Simulation summary

HSE06 hybrid DFT run on monoclinic HfO2 (space group P21/c), interstitial Li, charge 0, spin 1/2, about C1 symmetry, nucleus: O with 4 Hf at 2.13 to 2.25 Å, 3.82 Å from the atom with the most spin (remark: this charge is never the stable one) finished: ¹⁷O principal hyperfine coupling constant (smallest in magnitude) = 0.35 MHz, intermediate-magnitude principal value of the ¹⁷O hyperfine tensor = 0.84 MHz, ¹⁷O A-tensor eigenvalue of largest magnitude = -10.3 MHz, core-polarisation term of the isotropic ¹⁷O HFCC = 2.22 MHz
HSE06 hybrid DFT run on hafnon (hafnium silicate), V_O–V_O pair, charge -3, spin 1/2, about C1 symmetry, nucleus: O with 1 Si at 1.63 Å and 2 Hf at 2.11 to 2.19 Å, 2.19 Å from the atom with the most spin finished: ¹⁷O principal hyperfine coupling constant (smallest in magnitude) = -1.99 MHz, intermediate-magnitude principal value of the ¹⁷O hyperfine tensor = -3.43 MHz, ¹⁷O A-tensor eigenvalue of largest magnitude = -8.59 MHz, core-polarisation term of the isotropic ¹⁷O HFCC = 0.05 MHz
HSE06 hybrid DFT run on low quartz (silica), Ag_i defect, charge 0, spin 1/2, about C2 symmetry, nucleus: O with 2 Si at 1.62 to 1.63 Å, 2.96 Å from the atom with the most spin, mean of 2 alike (remark: this charge is never the stable one) finished: ¹⁷O principal hyperfine coupling constant (smallest in magnitude) = -12.3 MHz, intermediate-magnitude principal value of the ¹⁷O hyperfine tensor = -12.4 MHz, ¹⁷O A-tensor eigenvalue of largest magnitude = -14.7 MHz, core-polarisation term of the isotropic ¹⁷O HFCC = 0.25 MHz
HSE06 hybrid DFT run on rutile titanium dioxide, Al_Ti defect, charge 0, spin 1/2, about C1 symmetry, nucleus: O with 3 Ti at 1.95 to 1.96 Å, 2.73 Å from the atom with the most spin, mean of 2 alike finished: ¹⁷O principal hyperfine coupling constant (smallest in magnitude) = 0.29 MHz, intermediate-magnitude principal value of the ¹⁷O hyperfine tensor = 0.39 MHz, ¹⁷O A-tensor eigenvalue of largest magnitude = -10.1 MHz, core-polarisation term of the isotropic ¹⁷O HFCC = 2.77 MHz
HSE06 hybrid DFT run on monoclinic gallium(III) oxide, O_i–O_i pair, charge +1, spin 1/2, about C1 symmetry, nucleus: O with 3 Ga at 1.84 to 1.94 Å, 2.69 Å from the atom with the most spin (remark: this charge is never the stable one) finished: ¹⁷O principal hyperfine coupling constant (smallest in magnitude) = 0.05 MHz, intermediate-magnitude principal value of the ¹⁷O hyperfine tensor = 0.23 MHz, ¹⁷O A-tensor eigenvalue of largest magnitude = -8.37 MHz, core-polarisation term of the isotropic ¹⁷O HFCC = 2.04 MHz
HSE06 hybrid DFT run on ordered Hf0.5Zr0.5O2 (space group #7), Ga_Hf defect, polar orthorhombic phase, Hf and Zr in alternate (001) planes, charge +1, spin 1, about C1 symmetry, nucleus: O with 1 Hf at 2.05 Å and 2 Zr at 2.05 to 2.17 Å, 2.77 Å from the atom with the most spin (remark: a lower, rearranged state exists) finished: ¹⁷O principal hyperfine coupling constant (smallest in magnitude) = -1.18 MHz, intermediate-magnitude principal value of the ¹⁷O hyperfine tensor = -1.26 MHz, ¹⁷O A-tensor eigenvalue of largest magnitude = -10.5 MHz, core-polarisation term of the isotropic ¹⁷O HFCC = 2.44 MHz
HSE06 hybrid DFT run on disilicon dinitride oxide (space group #36), V_N–O_N pair, charge +1, spin 1/2, about C1 symmetry, nucleus: O with 2 Si at 1.62 to 1.65 Å, 3.94 Å from the atom with the most spin (remark: this charge is never the stable one) finished: ¹⁷O principal hyperfine coupling constant (smallest in magnitude) = -26.9 MHz, intermediate-magnitude principal value of the ¹⁷O hyperfine tensor = -27.4 MHz, ¹⁷O A-tensor eigenvalue of largest magnitude = -35.7 MHz, core-polarisation term of the isotropic ¹⁷O HFCC = 1.50 MHz
HSE06 hybrid DFT run on α-Al2O3 (space group R-3c), Fe on Al's site, charge +2, spin 3/2, about C3 symmetry, nucleus: O with 1 Fe at 1.80 Å and 3 Al at 1.93 to 2.13 Å, 1.8 Å from the atom with the most spin, mean of 3 alike finished: ¹⁷O principal hyperfine coupling constant (smallest in magnitude) = 6.79 MHz, intermediate-magnitude principal value of the ¹⁷O hyperfine tensor = -9.40 MHz, ¹⁷O A-tensor eigenvalue of largest magnitude = -17.6 MHz, core-polarisation term of the isotropic ¹⁷O HFCC = 3.70 MHz
HSE06 hybrid DFT run on monoclinic ZrO2 (space group P21/c), Al on Zr's site, charge +1, spin 1, about C1 symmetry, nucleus: O with 1 Al at 2.00 Å and 3 Zr at 2.13 to 2.36 Å, 2.89 Å from the atom with the most spin (remark: a lower, rearranged state exists) finished: ¹⁷O principal hyperfine coupling constant (smallest in magnitude) = 0.96 MHz, intermediate-magnitude principal value of the ¹⁷O hyperfine tensor = -1.24 MHz, ¹⁷O A-tensor eigenvalue of largest magnitude = -9.45 MHz, core-polarisation term of the isotropic ¹⁷O HFCC = 3.25 MHz
HSE06 hybrid DFT run on IGZO (space group #10), V_Ga defect, Ga and Zn ordered in rows, charge -2, spin 1/2, about Cs symmetry, nucleus: O with 2 Zn at 1.97 Å and 1 Ga at 2.15 Å, with the most spin (remark: this charge is never the stable one; a lower, rearranged state exists; the state is in doubt) finished: ¹⁷O principal hyperfine coupling constant (smallest in magnitude) = 76.7 MHz, intermediate-magnitude principal value of the ¹⁷O hyperfine tensor = 77.2 MHz, ¹⁷O A-tensor eigenvalue of largest magnitude = -307 MHz, core-polarisation term of the isotropic ¹⁷O HFCC = 110 MHz
HSE06 hybrid DFT run on wurtzite ZnO (space group P63mc), Au on Zn's site, charge +2, spin 1/2, about Cs symmetry, nucleus: O with 1 Au at 2.02 Å and 3 Zn at 2.02 to 2.05 Å, 2.79 Å from the atom with the most spin finished: ¹⁷O principal hyperfine coupling constant (smallest in magnitude) = 1.99 MHz, intermediate-magnitude principal value of the ¹⁷O hyperfine tensor = 3.80 MHz, ¹⁷O A-tensor eigenvalue of largest magnitude = -8.64 MHz, core-polarisation term of the isotropic ¹⁷O HFCC = 2.10 MHz